First-principles data

According to DFT (PBEsol), tetragonal Ru₂BaSiP (space group I4mm) has a formation energy of -0.81 eV/atom.